First-principles data

We ran r2SCAN on an In atom (with a share of the trapped electrons; neighbours O at 2.12, 2.18 and 2.18 Å; nearest metal Zn at 2.49 Å; 4.74 Å from the defect) at interstitial H (charge -1; as a hydroxyl; nearest metals Zn at 2.4 Å, In at 2.7 Å, In at 2.8 Å, Zn at 2.9 Å and In at 2.9 Å) in InGaZnO4 (amorphous, low density, 4.75 g/cm³) (remark: a learned potential made the glass; metals trap two of the electrons, and in HSE06 such forms are almost never as stable as charge +1; includes a lasting rearrangement of the glass) and found that its defect-induced increase in the s-electron population of the atom's sphere is 0.20.

When a Zn atom (bonded to 4 O; 3.85 Å from the defect) at an O vacancy (charge 0; the missing O was bonded to 1 Ga and 2 Zn; nearest metals Ga at 1.6 Å, Zn at 1.6 Å, Zn at 1.7 Å, Zn at 3.2 Å and Ga at 3.3 Å) in amorphous GaZnO_x (Ga/Zn = 1/5) is calculated with r2SCAN (remark: such values missed their lab check; a learned potential made the glass), the electric quadrupole interaction constant C_Q(⁶⁷Zn) is -17.5 MHz and the η_Q is 0.33.

When the reaction MoO2Cl2 → MoO2Cl* + Cl* (opening one of the surface's Si-Si bonds) on Si(100)-(2×1), with one H on each dimer atom (1.18 nm² cell) is calculated with rev-vdW-DF2//r²SCAN+rVV10 (remark: not checked against measurements; other bonds change too), the reaction energy from the separated reactants to the adsorbed products is 0.02 eV.

We ran PBEsol (partly with r²SCAN force constants) + T-matrix and Boltzmann transport on a substitutional lanthanum impurity at the silicon site in zinc blende SiC (neutral charge state with 1 unpaired electron) (remark: the same calculation in r2SCAN missed its lab check; leaves out scattering by the defect's spin or reorientation; may not be converged in the phonon mesh; from a small supercell, whose images affect the defect strongly; sensitive to a small gap between the defect's levels) and found that its k_L (300 K, defect conc. 1e17 cm⁻³) is 467 W/(m·K), its lattice thermal conductivity at 300 K for a defect concentration of 1 × 10¹⁸ cm⁻³ is 421 W/(m·K), its phononic thermal conductivity at 300 K with 1 × 10¹⁹ defects per cubic centimetre is 303 W/(m·K) and its 300 K lattice thermal conductivity at a defect density of 1E20 cm-3 is 119 W/(m·K).

When monoclinic TaS3 (#11) (r2SCAN-optimized geometry with lattice parameters b < a < c) is calculated with PBEsol + Boltzmann transport with a constant mean free path (remark: not checked against measurements; without dispersion, so weakly bound layers or chains may lie too far apart), the transverse ordinary magnetoresistance Δρ/ρ_0 (three-axis mean, B × mean free path = 100 T·nm) is 2.7 %, the transverse ordinary magnetoresistance Δρ/ρ_0 (three-axis mean, B × mean free path = 1000 T·nm) is 150 %, the orbital LMR at B × MFP = 100 T nm (mean of three axes) is 0.71 % and the orbital LMR at B × MFP = 1000 T nm (mean of three axes) is 22 %.

When a Ga atom (bonded to 4 O at 1.83 to 1.88 Å) (the 3rd highest in coupling of 3 such) in amorphous GaZnO_x (Ga/Zn = 1/2) (quenched sample no. 2, free of defects) is calculated with HSE06 on r²SCAN geometries (remark: such values missed their lab check; a learned potential made the glass), the C_Q(⁷¹Ga) is -11.2 MHz.

When the gas-phase ligand exchange NbCl5 + Al(CH3)3 → Nb(CH3)Cl4 + Al(CH3)2Cl is calculated with ωB97M-V//ωB97X-D3(BJ) (remark: not checked against measurements), the enthalpy of reaction at 298 K is -59.6 kJ/mol, the ΔG of reaction at 100 °C and 1 bar is -66.3 kJ/mol, the ΔG of reaction at 200 °C and 1 bar is -68.2 kJ/mol, the ΔG of reaction at 300 °C and 1 bar is -70.1 kJ/mol and the ΔG of reaction at 400 °C and 1 bar is -72.0 kJ/mol.

When an O atom (bonded to 2 Ga and 1 Zn; 2.44 Å from the defect) at interstitial H (charge -1; as H on metal; nearest metals Ga at 1.7 Å, Zn at 1.8 Å, Ga at 2.2 Å, Ga at 2.6 Å and In at 3.5 Å) in amorphous In-Ga-Zn-O (In:Ga:Zn = 1:3:6) is calculated with r2SCAN (remark: such values missed their lab check; a learned potential made the glass; usually not the lowest form at this charge; the sign means little, as η is near 1), the ¹⁷O quadrupolar coupling constant C_Q is 4.39 MHz and the η_Q is 0.94.

We ran RPBE//rev-vdW-DF2 on CH2N on Si-terminated tetragonal WSi2(112) (remark: the same calculation in rev-vdW-DF2 missed its lab check) and found that its formation energy relative to CH4(g), NH3(g) and H2(g) is 1.59 eV.

We ran r²SCAN+rVV10 on isolated Cr atom on substrate-free 1H-MoS2 single layer with two side-by-side through-thickness S divacancies (remark: not checked against measurements; assumes that the spin changes freely) and found that its barrier to cross the sheet from its landing position is 1.97 eV.

When the vacancy-hydrogen pair (V_O–H_i) in bixbyite In2O3 (M_tot = 1 μ_B at q = +2, M_tot = 0 μ_B at q = +1, metastable state at q = +2) is calculated with HSE06 (remark: one charge is never the lowest (negative U); the pair isn't bound at some charges; one vibration describes it poorly; the host also self-traps holes; such barriers missed their lab check, and real ones can be far lower), the classical activation energy for hole capture at charge +1, from the CC diagram is 0.34 eV.

We ran scalar-relativistic r²SCAN on an isolated neutral Ti–Os atom pair (most stable electronic state found) and found that its ΔE from the lowest to the next-lowest electronic configuration found at R = 0.3 Å is 0.13 eV, its ΔE from the lowest to the next-lowest electronic configuration found at R = 0.35 Å is 0.06 eV, its ΔE from the lowest to the next-lowest electronic configuration found at R = 0.4 Å is 0.83 eV, its ΔE from the lowest to the next-lowest electronic configuration found at R = 0.45 Å is 0.58 eV, its ΔE from the lowest to the next-lowest electronic configuration found at R = 0.5 Å is 0.04 eV and its ΔE from the lowest to the next-lowest electronic configuration found at R = 0.6 Å is 0.72 eV.

When the gas-phase dissociative ionization e⁻ + GePhCl3 → GeCl3⁺ + Ph + 2 e⁻ is calculated with ωB97M-V//ωB97X-D3(BJ) (remark: not checked against measurements), the thermodynamic energy threshold E_thr at 0 K is 12.22 eV.

When the first intermediate in the aqueous cleavage of the Si-O bond of SiF2-O in the ring SiF2O(SiH2O)4 (a cluster model of SiO2) by HF2⁻ (3 further explicit waters, etchant at 1 mol/L, associative path; at this point: adduct) is calculated with ωB97M-V/SMD//B3LYP-D4, the Wiberg bond index of the Si–O bond to the leaving group is 0.65, the partial charge on the central Si from IAO population analysis is 1.99 e and the IAO-derived partial atomic charge on the O being displaced is -1.00 e.

We ran HISS on interstitial boron in zinc blende Si0.5Ge0.5 (ordered-alloy cell, spin magnetization 1 μB with defect charge 0 and 0 μB with defect charge -1, defect charge -1 taken in a metastable atomic arrangement) (remark: one charge is never the lowest (negative U); a lower electronic state was found; such values missed their lab check) and found that its E_rel (q = 0, from the q = -1 geometry) is 0.30 eV, its S_HR in charge state 0, from the geometry of charge state -1 is 26, its accepting-mode phonon energy ħΩ for charge state 0, along the 0/-1 configuration coordinate is 11 meV, its E_rel (q = -1, from the q = 0 geometry) is 0.29 eV, its S_HR in charge state -1, from the geometry of charge state 0 is 19 and its accepting-mode phonon energy ħΩ for charge state -1, along the 0/-1 configuration coordinate is 16 meV.

We ran RPBE//r²SCAN+rVV10 on the reaction Ga(OCH3)3* + 3 H* (on O) → Ga vacancy holding 3 H + Ga(OCH3)3(g) at a top Ga atom (originally bonded to 3 O) on bare β-Ga2O3(010) (1.37 nm² cell) (remark: not checked against measurements; the surface is metastable, as it has a lower form) and found that its energy required for desorption of the etch product is 1.90 eV.